PET-OMat-S (machine-learned potential) run on NaRhS2 in R-3m (remark: without LO-TO splitting) finished: highest-frequency Γ mode without LO–TO splitting = 343 cm-1
r2SCAN+D3(BJ) run on SNF in P-421c, at 1 GPa (remark: without LO-TO splitting) finished: highest-frequency Γ mode without LO–TO splitting = 1165 cm-1
DFT (PBEsol) run on PtRhCuAl3 in Pmm2 (remark: without LO-TO splitting) finished: highest-frequency Γ mode without LO–TO splitting = 364 cm-1
hybrid DFT (HSE06) run on RbCsMgBrCl3 in I4mm (remark: without LO-TO splitting) finished: highest-frequency Γ mode without LO–TO splitting = 254 cm-1
PET-OMAD-S+D3(BJ) (machine-learned potential) run on GaBrI2 in C2/m, at 1.5 gigapascals (remark: without LO-TO splitting) finished: highest-frequency Γ mode without LO–TO splitting = 282 cm-1
DFT (PBEsol) run on HfTiN2O in I4mm, +1.6% biaxial strain in the (110) plane (remark: without LO-TO splitting) finished: highest-frequency Γ mode without LO–TO splitting = 767 cm-1
rVV10 run on CoTeI in Pmmn, at 3 gigapascals (remark: without LO-TO splitting) finished: highest-frequency Γ mode without LO–TO splitting = 241 cm-1
BEEF-vdW run on scandium monogermanide in Cmcm (remark: without LO-TO splitting) finished: highest-frequency Γ mode without LO–TO splitting = 259 cm-1